First-principles data

GGA-PBEsol gives WCu2Ag [P4/mmm] a compression modulus of 184 GPa.
PET-OMat-S (machine-learned potential) predicts that CoCuAu8 [Cmmm] (remark: not the ground state; doubtful: it relaxed to a cell whose proportions differ from the given one's by over 8%) has a compression modulus of 134 GPa.
GGA-PBEsol predicts that Hf2Si3C5 [I-4m2] has a compression modulus of 187 GPa.
GGA-PBEsol predicts that Ir4PdPt3 [I4/mmm] has a compression modulus of 325 GPa.
GGA-PBEsol predicts that TiNbCo6 [P4/mmm] has a compression modulus of 217 GPa.
rVV10 predicts that Ta6TeS3 [Amm2] has a compression modulus of 64 GPa.
PET-OMat-S (machine-learned potential) gives Rb2K2BeP2 [R3m] a compression modulus of 16 GPa.
GGA-PBEsol gives B12AsP [R3m] a compression modulus of 197 GPa.
GGA-PBEsol predicts that Ti3RhCo2 [P4/mmm] has a compression modulus of 181 GPa.
GGA-PBEsol predicts that TiNi4Cu [F-43m] has a compression modulus of 207 GPa.
GGA-PBEsol gives SrAuP [P-6m2] a compression modulus of 74 GPa.
MACE-MPA-0 (machine-learned potential) gives WRu2Ni [P4/mmm] a compression modulus of 317 GPa.
PET-MAD-S 1.6 (machine-learned potential) gives Zr6CN5 [P-31m] a compression modulus of 238 GPa.
r2SCAN+rVV10 predicts that CaGe2AsP [P2/m] has a compression modulus of 58 GPa.
GGA-PBEsol gives SrHfSb [I4/mmm] a compression modulus of 47 GPa.
GGA-PBEsol gives Ba3SrAu2O4Br2 [Cm] a compression modulus of 47 GPa.
GGA-PBEsol gives In2AlGaSe4 [P1] a compression modulus of 27 GPa.
PET-OMat-S (machine-learned potential) gives Rb2AuBi [Cmcm] a compression modulus of 14 GPa.
GGA-PBEsol gives AlNiP [I4/mmm] a compression modulus of 136 GPa.
GGA-PBEsol predicts that Ga2Al3As5 [R3m] has a compression modulus of 71 GPa.
GGA-PBEsol gives YBiO4 [C2/c] a compression modulus of 136 GPa.
PET-OMat-S (machine-learned potential) gives Ba2MgInAl6 [C222] a compression modulus of 45 GPa.
GGA-PBEsol gives Zr4NiPd [I422] a compression modulus of 133 GPa.
BEEF-vdW predicts that NbCu2 [I4/mmm] has a compression modulus of 140 GPa.